Simulation summary

formula, symmetry, functional, result
PO2, "Cm, #8", r2SCAN+rVV10, energy relative to the most stable decomposition products 40 meV atom⁻¹
KLaTc2O6, "Fm-3m, #225", r2SCAN, cell volume per atom 12.3 Å3/atom
YCrO3 (yttrium chromite), "Pnma, #62", r2SCAN, magnetization M 0.00 μB/atom
Li3MnSb2, "Ibam, #72", r2SCAN, magnetization M 0.67 μB/atom